Computed values

## Ag3P11 (Cm)
r2SCANh results
calculated smallest direct gap: 1.914 eV
median optical transition energy: 4.822 eV

## Cd2Hg2ZnSe3S2 (Cm), +2% (100) biaxial strain
AM05 results
calculated smallest direct gap: 0.243 eV

## Ca2AlNbO6 (Fm-3m)
hybrid DFT (HSE06) results
calculated smallest direct gap: 4.612 eV
G_VRH: 114.3 GPa
E_Hill: 286.3 GPa
elastic stiffness coefficient c11: 344.0 GPa
elastic stiffness coefficient c12: 117.1 GPa
elastic stiffness coefficient c44: 114.9 GPa

## PbFI, sheet, -1% uniaxial strain in its plane, at right angles to a shortest lattice vector
LDA (VWN) results
calculated smallest direct gap: 2.610 eV

## wolframite-type indium vanadate (P2/c)
hybrid DFT (HSE06) results
calculated smallest direct gap: 3.030 eV

## Ga3Al2P3As2 (R3m)
hybrid DFT (HSE06) results
calculated smallest direct gap: 2.156 eV

## C10H8BCl2N2 (P-1)
r2SCAN+D3(BJ) results
remark: doubtful: the gap is so narrow that the bands may be crossed or inverted
calculated smallest direct gap: 0.203 eV

## CsRbO8BrCl (R3m)
DFT (LDA) results
calculated smallest direct gap: 3.159 eV

## MgHg2Pb2Se5 (I-4m2)
evGW0@r2SCAN results
calculated smallest direct gap: 1.413 eV

## Na2PdF3Cl (Amm2)
DD-r2SCANH results
calculated smallest direct gap: 4.046 eV

## Cs2InF5 (P4/mmm), biaxially strained by +1.5% in the (001) plane, cell otherwise fixed
hybrid DFT (HSE06) results
calculated smallest direct gap: 7.001 eV

## PbSnCd2Se4 (R3m)
GW (G₀W₀@r2SCAN) results
calculated smallest direct gap: 0.802 eV